According to optPBE-vdW, Mo5Ta4W(110) (P4/mmm) (9.0 Å thick film) (remark: doubtful) has a D(E) averaged from about 0.2 eV below to about 0.2 eV above E_F of 0.737 states/eV per atom.
At the DFT-HSE06 level, Al3AsGaN3(11-20) (P3m1) (6.5 Å thick film) shows an EA of 3.40 eV.
At the DFT-PBEsol level, CdHg2SeTe2 (Cmc21) shows a heat of formation of -0.25 eV atom⁻¹.
According to DFT-PBEsol, W substituting for Nb (site 1 of 5) in Nb14ZnSn (P4/mmm) (1 in 28) has a D(E) averaged from about 0.4 eV below to about 0.4 eV above E_F of 1.015 states/eV per atom.
According to DFT-PBEsol, PtRhW(100) (Imm2) (6.8 Å thick film) has a D(E) averaged from about 0.2 eV below to about 0.2 eV above E_F of 1.000 states/eV per atom.
According to MACE-MPA-0 (machine-learned potential), the (010) surface of CrIr5 (Cmmm) (17.0 Å film) has a specific surface energy of 2.63 J/m^2.
According to DFT-HSE06, Ba2CuZn(10-11) (P63/mmc) (11.2 Å thick film) has a D(E) averaged from about 0.2 eV below to about 0.2 eV above E_F of 0.775 states/eV per atom.
At the DFT-r2SCAN level, CaSe4Sn3 (Pm-3m) shows a G_H of 30.16 GPa, a polycrystalline Young's modulus (Hill) of 76.05 GPa, a ν_VRH of 0.261, a speed of sound (longitudinal, polycrystalline) of 4.135 km s⁻¹, a speed of sound (shear waves, polycrystal) of 2.352 km s⁻¹ and a Debye temperature (elastic) of 259.1 K.
At the SevenNet-l3i5 (machine-learned potential) level, the neutral Se_S defect in NbS2Se6W3 (Imm2) (pure-element reservoirs, 24-atom supercell) (remark: doubtful: it includes the strain energy of another functional's geometry) shows a formation enthalpy of 0.36 eV.
At the BEEF-vdW level, AuMg4Zn3(10-10) (R-3m) (4.0 Å thick film) (remark: doubtful: it includes the strain energy of another functional's geometry) shows a specific surface energy of 0.85 J/m^2.
According to HSE12s, Co2Ni2Ru(100) (C2/m) (10.8 Å thick film) (remark: doubtful: the cells may be in different spin or electronic states, so their differences needn't come from the stated change) has a magnetization M of 1.62 μB/atom.
According to DFT-r2SCAN, Ge9SiSn6 (Cm) has a D(E) averaged from about 0.4 eV below to about 0.4 eV above E_F of 0.094 states/eV per atom.
At the DD-RSH-CAM level, PdPtOCl2 (C2/c) shows a calculated energy band gap of 2.92 eV.
At the DFT-PBEsol level, the neutral V_In defect (site 2 of 2) in Ga5In3P8 (Pmm2) (calculated in a cell of 32 atoms) shows an average outward displacement of the defect's nearest neighbors of -0.278 angstrom and a greatest distance moved by any host atom of 0.461 angstrom.
At the DSH level, the Ti_Sn defect in HfS4Sn (C2/m) (substitution level 1/6) shows a calculated widest gap in the density of states around E_F of 1.401 eV and a calculated energy gap between occupied and unoccupied states of 1.401 eV.
According to HSE06+D3(BJ), a sheet of alpha-ZrNCl (Pmmn) (3 layers) has an ionisation energy of 7.19 eV.